Relaxed structures from a DFT study of interstitial Li at the perfect screw dislocation in SiC (F-43m)

They can include metastable forms and reference structures, such as a clean host or a free molecule. Learned potentials proposed many of the starting structures, and made any amorphous part.

The defect in the dipole's cell (C288LiSi288, charge +3), relaxed in r2SCAN:
577
Lattice="16.3671 -15.1168 1.5399 15.8743 15.1168 -1.5401 0 0 12.3218" pbc="T T T"
Si 23.153 7.877 -0.754
C 10.64 7.187 -0.554
C 21.36 7.275 -0.596
Si 10.64 5.3 -0.506
Si 12.421 7.828 -0.454
Si 19.549 10.429 -0.462
C 14.232 4.712 -0.373
C 19.576 4.769 -0.439
Si 16.001 5.365 -0.371
C 15.996 7.249 -0.406
Si 17.773 7.899 -0.439
C 12.417 9.718 -0.427
C 17.767 9.784 -0.398
Si 14.194 10.366 -0.361
Si 14.255 2.826 -0.262
C 14.173 12.254 -0.253
Si 15.941 12.913 -0.224
Si 12.615 0.282 -0.026
Si 17.87 0.35 -0.015
Si 31.351 0.31 0.016
C 15.884 14.798 -0.032
C 10.924 -0.391 0.058
C 21.478 -0.276 0.077
Si 4.426 0.369 0.07
C 19.788 -2.799 0.338
Si 10.877 -2.278 0.303
C 4.374 2.249 0.302
Si 27.703 2.794 0.309
Si 21.566 -2.184 0.421
C 25.9 2.124 0.384
C 9.128 -2.99 0.527
Si 6.148 2.866 0.51
Si 9.095 -4.815 0.601
C 6.142 4.755 0.592
C 23.398 -5.344 0.688
Si 24.065 5.348 0.678
C 24.063 7.226 0.73
C 7.284 -5.362 0.838
Si 7.936 5.333 0.827
C 7.941 7.229 0.785
Si 25.184 -4.759 0.926
C 22.265 4.755 0.898
Si 9.736 7.821 0.94
C 25.159 -2.809 1.005
Si 22.226 2.902 0.956
Si 20.458 7.912 0.981
C 20.459 9.798 1.032
Si 5.423 -2.135 1.145
C 8.271 -0.462 1.126
C 9.804 2.144 1.084
C 11.55 4.685 1.078
Si 13.326 5.329 1.142
Si 18.672 5.396 1.111
C 13.319 7.217 1.103
C 18.676 7.275 1.084
Si 15.096 7.864 1.135
Si 11.52 10.34 1.097
C 3.65 -2.798 1.2
Si 26.959 -2.252 1.217
C 20.481 2.26 1.217
Si 11.572 2.796 1.188
C 16.904 4.742 1.178
C 15.087 9.751 1.171
Si 16.864 10.401 1.169
C 15.16 2.197 1.316
Si 16.915 2.859 1.29
C 16.835 12.287 1.283
C 26.841 -0.37 1.449
Si 1.759 0.342 1.547
Si 9.947 0.266 1.471
Si 15.22 0.312 1.526
Si 28.67 0.288 1.538
Si 20.498 0.399 1.503
C 5.319 -0.256 1.579
C 13.475 -0.349 1.569
C 18.783 -0.287 1.567
C 15.41 -12.92 1.745
Si 17.182 -12.264 1.772
C 17.09 -2.828 1.786
Si 13.516 -2.234 1.758
Si 18.85 -2.178 1.809
C 28.599 2.165 1.799
Si 3.478 2.875 1.844
C 17.154 -10.378 1.881
Si 13.581 -9.787 1.912
Si 18.931 -9.735 1.947
Si 15.347 -7.254 1.924
C 15.337 -5.367 1.891
Si 17.109 -4.72 1.895
C 11.755 -2.887 1.859
C 11.792 -10.439 1.971
C 13.566 -7.903 1.955
C 18.924 -7.845 1.977
C 20.704 -5.317 2.036
Si 11.763 -4.77 1.961
Si 8.181 -2.248 2.013
Si 9.985 -7.282 2.116
Si 20.706 -7.216 2.078
C 9.984 -5.408 2.121
C 22.5 -2.79 2.091
Si 6.999 0.444 2.111
C 7.053 2.309 2.103
Si 25.01 2.795 2.056
C 24.976 4.677 2.144
Si 22.493 -4.715 2.171
Si 23.155 7.882 2.323
Si 6.376 -4.693 2.442
C 23.192 2.218 2.395
C 8.857 4.697 2.439
C 26.104 -5.407 2.479
C 6.385 -2.794 2.54
Si 8.858 2.802 2.504
Si 21.354 5.393 2.479
C 10.634 7.209 2.525
C 21.363 7.268 2.481
Si 24.291 -2.278 2.592
C 19.577 4.766 2.642
Si 10.642 5.313 2.573
Si 12.418 7.836 2.625
Si 17.772 7.896 2.641
Si 19.547 10.423 2.618
C 27.874 -2.884 2.739
C 14.227 4.706 2.707
Si 15.999 5.361 2.709
C 15.995 7.246 2.674
C 12.408 9.728 2.652
C 17.766 9.779 2.682
Si 14.189 10.371 2.719
Si 2.73 -2.173 2.806
Si 29.648 -2.235 2.84
C 12.479 2.161 2.792
Si 14.247 2.818 2.819
Si 19.567 2.894 2.757
C 14.161 12.26 2.829
C 17.821 2.229 2.851
Si 15.934 12.915 2.859
C 29.604 -0.347 3.022
Si 23.019 0.522 2.97
C 10.732 -0.375 3.142
C 2.631 -0.291 3.056
C 16.129 -0.319 3.093
C 21.41 -0.262 3.118
Si 12.531 0.28 3.057
Si 17.863 0.345 3.063
Si 26.087 0.282 3.109
Si 31.361 0.312 3.073
Si 4.368 0.36 3.143
C 15.868 14.801 3.054
C 18.077 -12.889 3.29
Si 14.511 -12.294 3.317
C 14.42 -2.864 3.314
Si 16.177 -2.207 3.288
C 14.477 -10.41 3.429
Si 16.258 -9.759 3.429
Si 14.437 -4.75 3.422
C 19.766 -2.802 3.419
Si 10.833 -2.251 3.383
C 4.372 2.25 3.383
Si 27.712 2.809 3.402
C 19.827 -10.357 3.494
C 16.244 -7.872 3.466
Si 12.67 -7.281 3.512
Si 18.023 -7.23 3.5
C 12.664 -5.4 3.487
C 18.013 -5.338 3.463
Si 19.788 -4.704 3.531
Si 21.528 -2.173 3.504
C 24.412 -0.464 3.52
C 25.928 2.147 3.496
Si 10.898 -9.804 3.558
Si 21.607 -9.732 3.637
C 10.886 -7.928 3.611
C 9.045 -2.82 3.602
Si 6.136 2.921 3.601
C 21.606 -7.846 3.65
Si 9.064 -4.74 3.678
C 6.138 4.783 3.68
Si 23.397 -7.259 3.812
C 23.403 -5.364 3.769
Si 24.067 5.346 3.754
C 24.061 7.225 3.804
C 7.279 -5.348 3.918
Si 7.94 5.338 3.91
C 7.941 7.231 3.868
Si 25.215 -4.834 3.999
C 22.269 4.742 3.976
Si 9.735 7.821 4.039
C 25.25 -2.992 4.074
Si 22.215 2.888 4.101
Si 20.455 7.908 4.058
C 20.453 9.789 4.112
Si 5.424 -2.157 4.223
C 9.784 2.117 4.186
C 11.543 4.676 4.157
Si 13.323 5.324 4.222
Si 18.67 5.394 4.191
C 13.316 7.215 4.18
C 18.673 7.272 4.163
Si 15.095 7.864 4.214
C 15.087 9.752 4.249
Si 11.517 10.334 4.191
Si 16.865 10.403 4.248
C 3.649 -2.809 4.279
Si 27.009 -2.284 4.292
C 20.469 2.248 4.305
Si 11.562 2.781 4.275
C 16.903 4.74 4.258
C 15.159 2.196 4.394
Si 16.914 2.857 4.369
C 16.838 12.29 4.36
C 27.072 -0.383 4.502
C 13.472 -0.353 4.617
C 5.26 -0.292 4.636
C 18.754 -0.291 4.646
Si 1.755 0.342 4.639
Si 15.214 0.309 4.587
Si 28.774 0.289 4.608
Si 6.981 0.416 4.627
Si 20.475 0.374 4.6
Si 9.901 0.241 4.729
C 15.412 -12.92 4.82
Si 17.183 -12.265 4.849
Si 13.511 -2.238 4.826
C 11.75 -2.894 4.915
C 17.081 -2.832 4.869
Si 18.836 -2.18 4.893
C 28.626 2.169 4.878
Si 3.476 2.874 4.928
C 17.154 -10.379 4.96
Si 13.583 -9.782 4.995
Si 18.931 -9.738 5.026
C 13.567 -7.9 5.038
Si 15.346 -7.254 5.006
C 15.334 -5.368 4.974
Si 11.761 -4.775 5.029
Si 17.106 -4.722 4.977
C 11.798 -10.429 5.058
C 18.922 -7.85 5.056
C 20.696 -5.332 5.113
C 22.479 -2.83 5.141
Si 9.983 -7.284 5.178
Si 20.702 -7.225 5.156
C 9.981 -5.409 5.169
Si 22.479 -4.735 5.241
C 24.413 -0.487 5.206
C 7.042 2.239 5.162
Si 24.975 2.828 5.151
C 24.97 4.702 5.229
Si 8.175 -2.3 5.27
Si 23.153 7.875 5.404
Si 6.367 -4.708 5.529
Si 24.279 -2.348 5.48
C 8.848 4.689 5.519
C 26.099 -5.404 5.593
C 6.367 -2.823 5.641
C 8.265 -0.471 5.613
C 23.165 2.233 5.559
Si 8.838 2.793 5.582
Si 21.348 5.402 5.564
C 10.638 7.19 5.605
C 21.36 7.271 5.556
C 19.574 4.766 5.721
Si 10.64 5.302 5.653
Si 12.42 7.829 5.706
Si 17.773 7.899 5.721
C 12.415 9.72 5.733
Si 19.549 10.429 5.697
C 27.866 -2.89 5.843
Si 19.564 2.893 5.841
C 14.231 4.711 5.787
Si 16.001 5.364 5.789
C 15.996 7.249 5.754
C 17.767 9.784 5.762
Si 14.193 10.367 5.8
Si 2.735 -2.167 5.885
Si 29.644 -2.236 5.935
C 12.497 2.165 5.873
C 17.816 2.228 5.933
Si 14.254 2.825 5.899
C 14.169 12.255 5.909
Si 15.939 12.913 5.938
Si 26.14 0.336 5.952
C 2.66 -0.285 6.141
C 29.595 -0.349 6.139
Si 12.616 0.281 6.135
Si 17.846 0.344 6.141
Si 23.075 0.436 6.124
C 15.88 14.799 6.132
C 10.924 -0.392 6.219
C 16.106 -0.319 6.176
C 21.375 -0.29 6.161
Si 31.354 0.311 6.175
Si 4.425 0.369 6.231
C 18.074 -12.889 6.372
Si 14.523 -12.287 6.397
C 14.408 -2.86 6.395
Si 16.167 -2.206 6.368
C 14.483 -10.405 6.509
Si 16.261 -9.757 6.509
C 16.245 -7.872 6.546
C 18.012 -5.341 6.543
Si 14.431 -4.746 6.503
C 19.766 -2.813 6.497
Si 10.877 -2.279 6.464
C 25.924 2.148 6.544
C 4.373 2.249 6.463
Si 27.715 2.813 6.472
C 19.827 -10.356 6.576
Si 10.895 -9.79 6.639
Si 12.667 -7.274 6.594
Si 18.022 -7.231 6.58
C 12.656 -5.391 6.568
Si 19.786 -4.709 6.61
Si 21.529 -2.173 6.56
Si 21.606 -9.726 6.728
C 10.88 -7.908 6.692
C 21.606 -7.84 6.735
C 9.128 -2.99 6.687
Si 6.147 2.865 6.672
C 23.396 -5.35 6.849
Si 9.095 -4.815 6.762
C 6.142 4.753 6.753
Si 24.064 5.362 6.842
Si 23.399 -7.254 6.895
C 7.94 7.226 6.947
C 24.064 7.236 6.891
C 7.284 -5.364 6.997
Si 7.936 5.331 6.989
Si 25.183 -4.771 7.09
Si 22.236 2.939 7.142
C 22.26 4.786 7.063
Si 9.736 7.817 7.102
Si 20.458 7.915 7.139
C 25.153 -2.822 7.188
C 9.804 2.144 7.245
C 11.549 4.685 7.238
C 18.676 7.277 7.243
C 20.46 9.8 7.189
Si 5.423 -2.135 7.305
C 8.272 -0.462 7.287
Si 11.572 2.796 7.349
C 16.903 4.742 7.339
Si 13.326 5.329 7.302
Si 18.671 5.398 7.271
C 13.318 7.217 7.263
Si 15.096 7.865 7.296
C 15.086 9.751 7.331
Si 11.518 10.337 7.261
Si 16.864 10.402 7.33
C 3.649 -2.798 7.36
Si 26.979 -2.266 7.377
Li 24.833 -0.776 7.391
C 20.484 2.259 7.378
C 16.835 12.287 7.443
C 15.159 2.197 7.479
Si 16.914 2.859 7.452
C 26.853 -0.358 7.587
Si 9.948 0.266 7.632
Si 20.467 0.377 7.636
C 5.318 -0.256 7.739
C 13.474 -0.349 7.734
C 18.752 -0.291 7.725
Si 1.757 0.341 7.71
Si 15.218 0.312 7.69
Si 28.681 0.294 7.696
C 15.412 -12.92 7.905
Si 17.183 -12.264 7.932
C 17.081 -2.832 7.946
Si 13.516 -2.234 7.921
C 17.154 -10.378 8.041
C 11.755 -2.886 8.021
Si 18.837 -2.181 7.968
C 28.605 2.169 7.959
Si 3.477 2.874 8.005
C 11.799 -10.427 8.133
Si 13.586 -9.781 8.073
Si 18.93 -9.737 8.108
C 13.568 -7.899 8.116
C 18.922 -7.848 8.137
Si 15.347 -7.253 8.085
C 15.334 -5.367 8.052
Si 11.764 -4.768 8.123
Si 17.106 -4.722 8.056
Si 20.702 -7.222 8.239
C 20.696 -5.327 8.195
Si 8.182 -2.248 8.174
Si 24.99 2.826 8.235
Si 9.986 -7.277 8.278
C 9.985 -5.404 8.282
Si 22.479 -4.733 8.33
C 22.485 -2.819 8.251
Si 6.999 0.443 8.272
C 7.053 2.308 8.265
C 24.982 4.703 8.306
Si 23.156 7.891 8.486
C 26.102 -5.411 8.645
Si 6.377 -4.691 8.601
C 23.173 2.317 8.623
C 8.857 4.696 8.601
Si 21.351 5.418 8.644
C 21.361 7.287 8.643
C 6.386 -2.794 8.7
Si 23.096 0.465 8.658
Si 8.858 2.802 8.665
Si 10.642 5.312 8.734
C 10.634 7.206 8.687
Si 24.258 -2.392 8.827
C 19.577 4.774 8.801
C 15.996 7.246 8.835
Si 12.418 7.836 8.786
Si 17.772 7.897 8.802
C 12.408 9.728 8.814
C 17.767 9.78 8.842
Si 19.548 10.423 8.778
C 27.871 -2.883 8.905
Si 19.571 2.902 8.907
C 14.228 4.707 8.868
Si 15.999 5.362 8.87
Si 14.189 10.371 8.88
Si 2.73 -2.174 8.967
Si 29.647 -2.234 9.005
C 12.479 2.162 8.953
C 17.824 2.233 9.013
Si 14.247 2.819 8.981
C 14.161 12.261 8.99
Si 15.934 12.915 9.021
C 2.63 -0.292 9.218
C 21.451 -0.252 9.223
C 29.59 -0.346 9.19
Si 12.532 0.282 9.22
Si 31.355 0.313 9.238
Si 17.867 0.351 9.222
C 15.865 14.8 9.216
C 10.733 -0.374 9.304
C 16.134 -0.317 9.264
Si 26.11 0.301 9.299
Si 4.367 0.36 9.304
C 18.076 -12.89 9.451
Si 14.515 -12.292 9.478
C 14.422 -2.862 9.477
Si 10.835 -2.249 9.545
Si 16.18 -2.206 9.452
C 4.371 2.25 9.544
C 14.479 -10.407 9.59
Si 16.259 -9.758 9.59
C 16.244 -7.871 9.626
C 12.667 -5.396 9.648
C 18.013 -5.337 9.623
Si 14.439 -4.747 9.584
C 19.764 -2.801 9.575
Si 21.523 -2.16 9.645
C 24.421 -0.48 9.572
Si 27.718 2.814 9.562
C 19.827 -10.358 9.656
Si 10.902 -9.792 9.72
Si 12.673 -7.276 9.674
Si 18.023 -7.229 9.661
Si 19.788 -4.703 9.69
C 25.931 2.157 9.656
Si 21.606 -9.733 9.799
C 10.891 -7.919 9.773
C 21.604 -7.848 9.811
Si 9.066 -4.736 9.839
C 9.047 -2.817 9.764
Si 6.136 2.92 9.763
C 6.137 4.782 9.841
C 23.402 -5.37 9.93
Si 24.063 5.363 9.916
Si 23.396 -7.263 9.974
C 7.942 7.23 10.031
C 24.064 7.238 9.967
C 7.28 -5.341 10.08
C 22.261 4.785 10.144
Si 7.939 5.338 10.072
Si 25.218 -4.854 10.178
Si 22.242 2.934 10.182
Si 9.737 7.815 10.204
Si 20.455 7.913 10.224
C 25.251 -3.019 10.274
C 9.784 2.117 10.347
C 11.544 4.676 10.318
C 13.317 7.215 10.342
C 18.674 7.275 10.325
C 20.453 9.792 10.275
C 3.65 -2.809 10.439
Si 5.425 -2.156 10.383
Si 11.562 2.781 10.436
C 16.904 4.742 10.419
Si 13.323 5.325 10.383
Si 18.672 5.396 10.352
Si 15.096 7.864 10.375
C 15.088 9.752 10.409
Si 11.519 10.334 10.355
Si 16.866 10.403 10.409
Si 27.006 -2.288 10.464
C 20.488 2.277 10.451
Si 16.916 2.86 10.53
C 16.839 12.29 10.521
C 15.161 2.198 10.556
C 27.047 -0.391 10.702
Si 20.509 0.418 10.675
C 13.476 -0.35 10.781
C 5.26 -0.291 10.796
C 18.8 -0.284 10.815
Si 1.754 0.341 10.8
Si 15.22 0.312 10.753
Si 28.754 0.285 10.787
Si 6.981 0.417 10.788
Si 9.901 0.242 10.89
C 15.412 -12.92 10.983
Si 17.183 -12.265 11.011
C 17.093 -2.825 11.032
Si 13.514 -2.236 10.989
C 28.622 2.166 11.04
C 17.155 -10.379 11.121
C 15.339 -5.364 11.135
Si 17.111 -4.718 11.139
C 11.752 -2.891 11.078
Si 18.854 -2.178 11.056
Si 3.476 2.875 11.089
C 11.802 -10.425 11.217
Si 13.586 -9.78 11.156
Si 18.931 -9.737 11.188
C 13.57 -7.897 11.199
C 18.922 -7.848 11.217
Si 15.349 -7.251 11.167
Si 11.763 -4.771 11.191
Si 9.986 -7.278 11.339
Si 20.703 -7.223 11.317
C 9.983 -5.404 11.331
C 20.698 -5.328 11.272
C 22.487 -2.824 11.301
C 24.393 -0.487 11.255
C 7.042 2.239 11.323
Si 24.99 2.827 11.293
Si 22.482 -4.729 11.401
Si 8.175 -2.299 11.431
C 24.971 4.7 11.384
Si 6.367 -4.705 11.692
Si 24.288 -2.322 11.67
C 23.159 2.272 11.667
Si 8.838 2.794 11.744
C 8.848 4.689 11.68
Si 21.352 5.406 11.724
C 26.104 -5.417 11.761
C 6.367 -2.821 11.803
C 8.265 -0.47 11.775
Si 22.994 0.485 11.812
C 27.867 -2.892 12.009
Si 2.736 -2.168 12.046
C 12.497 2.166 12.034
Si 19.569 2.898 11.992
Si 29.641 -2.238 12.098
C 17.823 2.231 12.092
Si 26.045 0.264 12.187
C 29.592 -0.351 12.305
C 2.662 -0.285 12.301
C 16.124 -0.315 12.338
C 18.074 -12.889 12.533
Si 16.175 -2.203 12.531
Si 14.52 -12.288 12.559
C 14.414 -2.857 12.556
C 14.483 -10.406 12.67
C 19.827 -10.355 12.737
Si 16.261 -9.757 12.671
C 16.247 -7.87 12.707
Si 18.025 -7.228 12.741
C 12.659 -5.39 12.729
C 18.018 -5.335 12.704
Si 14.434 -4.744 12.664
Si 10.896 -9.79 12.799
Si 12.669 -7.274 12.754
Si 19.795 -4.702 12.771
Si 21.606 -9.724 12.889
C 10.881 -7.909 12.852
C 21.607 -7.837 12.896
Si 23.4 -7.249 13.056
